Simulation summary

PBEsol ΔSCF on HSE06 geometries run on SiO2/4H-SiC(11-20) stack, C atom (bonded to 4 Si at 1.85 to 1.94 Å; 3.1 Å from the defect's centre; 3.8 Å into the 4H-SiC from the interface) at a C vacancy (charge +2; 6.9 Å into the 4H-SiC from the interface) in a stack (remark: atoms' shifts narrowly missed their lab check; one small model of the interface) finished: C 1s core-level shift (CLS) referenced to the same atom in the defect-free cell = 0.84 eV, C 1s initial-state shift referenced to the same atom without the defect = 1.03 eV, final-state component of the C 1s CLS vs. the same atom in the defect-free cell = -0.19 eV
PBEsol ΔSCF on r²SCAN+rVV10 geometries run on α-cristobalite SiO2(101) slab with single (Q3) silanols at a coverage of 4.9 nm⁻², C atom (in C9H24N3O3Zr; bonded to 2 H, N and C; one of 2 alike) of the adsorbed product of the step O-Zr(NEtMe)3* + O3 → O-Zr(NEtMe)2(NMeCHMe-OOOH)* (earlier: Zr(NEtMe)4 binds at O-H and loses NEtMe as HNEtMe), adsorption density 0.61 nm⁻² (remark: not checked against measurements; the product may have lower forms) finished: C 1s core-level shift (CLS) vs. gas-phase TEMAZ C bonded to 2 H, N and C = -0.07 eV
r²SCAN ΔSCF on r²SCAN+rVV10 geometries run on bare Cu(111), C atom (in CH3; bonded to 3 H, and to 3 Cu of the surface; one of 2 alike) of the adsorbed product of the step AlMe* → Al* + Me* (earlier: AlMe3 monomer dissociates at its bond to Me, then the fragment gives Me to the face), coverage 1.14 per nm² (remark: not checked against measurements; the product may have lower forms) finished: ΔBE(C 1s) vs. C bonded to 3 H and Al in AlMe3(g) (adsorbate-free surface work function added) = -0.98 eV, initial-state part of the C 1s shift (relative to C bonded to 3 H and Al in gaseous AlMe3, after adding the adsorbate-free surface's work function) = 2.26 eV, final-state (screening) part of the C 1s shift (relative to C bonded to 3 H and Al in gaseous AlMe3, after adding the adsorbate-free surface's work function) = -3.24 eV
r²SCAN ΔSCF on r²SCAN+rVV10 geometries run on Ir(111) (clean surface), C atom (bonded to 3 H and N; one of 8 alike) of intact adsorbed Hf(NMe2)4, adsorption density 0.98 nm⁻² (remark: not checked against measurements) finished: core-level C 1s binding-energy shift (relative to C bonded to 3 H and N in gaseous Hf(NMe2)4, a mean over 8 such atoms, after adding the adsorbate-free surface's work function) = -0.74 eV, initial-state part of the C 1s shift (relative to C bonded to 3 H and N in gaseous Hf(NMe2)4, a mean over 8 such atoms, after adding the adsorbate-free surface's work function) = 1.56 eV, final-state (screening) part of the C 1s shift (relative to C bonded to 3 H and N in gaseous Hf(NMe2)4, a mean over 8 such atoms, after adding the adsorbate-free surface's work function) = -2.30 eV
PBEsol ΔSCF on r²SCAN+rVV10 geometries run on Si0.5Ge0.5(100), with OH on each dimer's Si and H on its Ge, on alternate sides of the row, C atom (in C2H5; bonded to 2 H and C, and to Si of the surface) of reacted ZnEt2 (split into C2H5Zn (on Ge and O) and C2H5 (on Si)), coverage 0.82 per nm² (remark: not checked against measurements; one random arrangement of the alloy; other products may be lower) finished: C 1s XPS binding-energy shift relative to C bonded to 2 H, C and Zn in gas-phase DEZn = -1.16 eV
RPBE ΔSCF on r²SCAN+rVV10 geometries run on Ru(0001)-(2×2) with 0.25 ML of O in hcp sites, C atom (bonded to 3 H and C; one of 2 alike) of intact adsorbed HNEt2, adsorption density 0.99 nm⁻² (remark: not checked against measurements; the hole is probably overscreened in this small cell) finished: core-level C 1s binding-energy shift (relative to C bonded to 3 H and C in gaseous HNEt2, after adding the adsorbate-free surface's work function) = -0.80 eV
HSE06 ΔSCF on r²SCAN+rVV10 geometries run on a-Al2O3 functionalized with OH at 7.2 groups/nm², C atom (in a molecule with no bond to the surface; bonded to 2 H, C and Ru; one of 2 alike) of intact adsorbed (2,4-dimethylpentadienyl)(ethylcyclopentadienyl)ruthenium, adsorption density 0.90 nm⁻² (remark: not checked against measurements; one small patch, and a learned potential made the glass; the surface is metastable, as it has a lower form) finished: core-level C 1s binding-energy shift (relative to C bonded to 2 H, C and Ru in gaseous Ru(EtCp)(dmpd)) = -0.23 eV
r²SCAN ΔSCF on r²SCAN+rVV10 geometries run on Ta(110) (clean surface), C atom (in C5H12AlO; bonded to 3 H and C, and to Ta of the surface) of reacted AlMe2(OiPr) (split into C5H12AlO (on Ta) and H (on Ta)), adsorption density 0.81 nm⁻² (remark: not checked against measurements; other products may be lower) finished: core-level C 1s binding-energy shift (relative to C bonded to 3 H and C in gaseous AlMe2(OiPr), after adding the adsorbate-free surface's work function) = -0.72 eV, initial-state part of the C 1s shift (relative to C bonded to 3 H and C in gaseous AlMe2(OiPr), after adding the adsorbate-free surface's work function) = 2.22 eV, final-state (screening) part of the C 1s shift (relative to C bonded to 3 H and C in gaseous AlMe2(OiPr), after adding the adsorbate-free surface's work function) = -2.94 eV
PBEsol ΔSCF on r²SCAN+rVV10 geometries run on clean NiSi(010) (Pnma setting, b the shortest axis), C atom (bonded to H and 2 C, and to Ni of the surface) of intact adsorbed pyrrole, adsorption density 0.89 nm⁻² (remark: not checked against measurements; the thin slab distorts; the surface is metastable, as it has a lower form) finished: core-level C 1s binding-energy shift (relative to C bonded to H and 2 C in gaseous pyrrole, after adding the adsorbate-free surface's work function) = -0.54 eV
HSE06 ΔSCF on r²SCAN+rVV10 geometries run on bare Ge(100), with buckled dimers (p(2×2)), C atom (in C5H5; bonded to H and 2 C, and to Ge of the surface) of the adsorbed product of the step MgCp2 → Mg(C5H5)* + C5H5*, coverage 0.78 per nm² (remark: not checked against measurements; the product may have lower forms) finished: ΔBE(C 1s) vs. C bonded to H, 2 C and Mg in MgCp2(g) = -0.60 eV
PBEsol ΔSCF on r²SCAN+rVV10 geometries run on Pd(111) (clean surface), C atom (bonded to 3 F and C; one of 2 alike) of intact adsorbed hexafluoroacetylacetone (enol), adsorption density 0.95 nm⁻² (remark: not checked against measurements) finished: core-level C 1s binding-energy shift (relative to C bonded to 3 F and C in gaseous Hhfac, a mean over 2 such atoms, after adding the adsorbate-free surface's work function) = -2.40 eV
HSE06 ΔSCF on r²SCAN+rVV10 geometries run on bare monoclinic-phase ZrO2 (-111) substrate, C atom (bonded to 3 H and N; one of 6 alike) of intact adsorbed ZrCp(NMe2)3, adsorption density 0.75 nm⁻² (remark: not checked against measurements) finished: shift in C 1s binding energy from that of C bonded to 3 H and N in tris(dimethylamido)cyclopentadienylzirconium vapour = -0.16 eV
HSE06 ΔSCF on r²SCAN+rVV10 geometries run on a-HfO2 functionalized with OH at 6.7 groups/nm², C atom (in C6H17HfN2O; bonded to 3 H and C; one of 2 alike) of the adsorbed product of the step O-Hf(NEtMe)3* + H2O → O-Hf(NEtMe)2(OH)* + HNEtMe (earlier: Hf(NEtMe)4 binds at O-H and loses NEtMe as HNEtMe), adsorption density 0.84 nm⁻² (remark: not checked against measurements; one small patch, and a learned potential made the glass; the product may have lower forms) finished: C 1s BE shift referenced to C attached to 3 H and one C in TEMAHf vapor = -0.96 eV
RPBE ΔSCF on r²SCAN+rVV10 geometries run on Mo(110), with half a layer of O in threefold hollows (2×1), C atom (in C11H19O2; bonded to O and 2 C; one of 2 alike) of reacted 2,2,6,6-tetramethyl-3,5-heptanedione (enol) (split into C11H19O2 (on Mo) and H (on O)), coverage 0.55 per nm² (remark: not checked against measurements; other products may be lower) finished: core-level C 1s binding-energy shift (relative to C bonded to O and 2 C in gaseous Hthd, a mean over 2 such atoms, after adding the adsorbate-free surface's work function) = -1.72 eV
PBEsol ΔSCF on r²SCAN+rVV10 geometries run on W(110) (clean surface), C atom (bonded to H, 2 C and Ru; one of 4 alike) of intact adsorbed (2,4-dimethylpentadienyl)(ethylcyclopentadienyl)ruthenium, adsorption density 0.88 nm⁻² (remark: not checked against measurements; partly dissociated, with a bond stretched by over 18%; a charge-transfer final state, so the main line may lie higher) finished: core-level C 1s binding-energy shift (relative to C bonded to H, 2 C and Ru in gaseous Ru(EtCp)(dmpd), a mean over 4 such atoms, after adding the adsorbate-free surface's work function) = -0.51 eV
all-electron r²SCAN ΔSCF on r²SCAN+rVV10 geometries run on gaseous benzenethiol (PhSH), C atom (bonded to H and 2 C; C-C 1.39 Å; the higher in binding energy of 2 such; one of 2 alike), free molecule finished: XPS chemical shift of C 1s vs. C bonded to 4 H in CH4(g) = -0.49 eV
HSE06 ΔSCF on r²SCAN+rVV10 geometries run on fluorinated w-ZnO(10-10), 11.9 F nm⁻², C atom (bonded to 3 H and C) of intact adsorbed acetic acid, adsorption density 0.75 nm⁻² (remark: not checked against measurements; the surface is metastable, as it has a lower form) finished: C 1s core-electron binding energy shift (ΔCEBE) relative to C bound to 3 H and C in an isolated AcOH molecule = 0.02 eV
r²SCAN ΔSCF on r²SCAN+rVV10 geometries run on (111) face of TiN with NH filling all positions of the missing next nitrogen layer, C atom (bonded to O and 2 C, and to Ti of the surface) of intact adsorbed hexafluoroacetylacetone (enol), adsorption density 1.08 nm⁻² (remark: not checked against measurements; an idealized termination; a bond of the surface opens) finished: core-level C 1s binding-energy shift (relative to C bonded to O and 2 C in gaseous Hhfac, 1.31, 1.36 and 1.52 Å from its heavy neighbours, after adding the adsorbate-free surface's work function) = -6.23 eV, initial-state part of the C 1s shift (relative to C bonded to O and 2 C in gaseous Hhfac, 1.31, 1.36 and 1.52 Å from its heavy neighbours, after adding the adsorbate-free surface's work function) = -4.14 eV, final-state (screening) part of the C 1s shift (relative to C bonded to O and 2 C in gaseous Hhfac, 1.31, 1.36 and 1.52 Å from its heavy neighbours, after adding the adsorbate-free surface's work function) = -2.09 eV
r²SCAN ΔSCF on r²SCAN+rVV10 geometries run on Si(100)-(2×1), with one OH and one H on each dimer, and every OH on the same side of the row, C atom (in a molecule with no bond to the surface; bonded to H and 2 C; one of 5 alike) of intact adsorbed aniline, coverage 0.85 per nm² (remark: not checked against measurements; the surface is metastable, as it has a lower form) finished: C 1s core-level shift (CLS) vs. C bonded to H and 2 C in gas-phase aniline, averaged over 5 such atoms = -0.71 eV, initial-state part of the C 1s shift (relative to C bonded to H and 2 C in gaseous aniline, a mean over 5 such atoms) = 0.38 eV, final-state (screening) part of the C 1s shift (relative to C bonded to H and 2 C in gaseous aniline, a mean over 5 such atoms) = -1.09 eV
HSE06 ΔSCF on r²SCAN+rVV10 geometries run on bare β-Ga2O3(010), C atom (in C2H5; bonded to 2 H and C, and to Ga of the surface) of reacted AlEt3 (split into C4H10Al (on Ga and O) and C2H5 (on Ga)), coverage 0.73 per nm² (remark: not checked against measurements; the surface is metastable, as it has a lower form; other products may be lower) finished: C 1s binding energy shift relative to C bonded to 2 H, C and Al in gas-phase triethylaluminum = 0.00 eV
HSE06 ΔSCF on r²SCAN+rVV10 geometries run on β-Si3N4(0001) (6.0 NH2/nm², 6.0 NH/nm²), C atom (in a molecule with no bond to the surface; bonded to 3 H and N; one of 6 alike) of intact adsorbed SiH(NMe2)3, adsorption density 0.67 nm⁻² (remark: not checked against measurements) finished: C 1s core-level shift relative to C bonded to 3 H and N in gas-phase SiH(NMe2)3 = -1.00 eV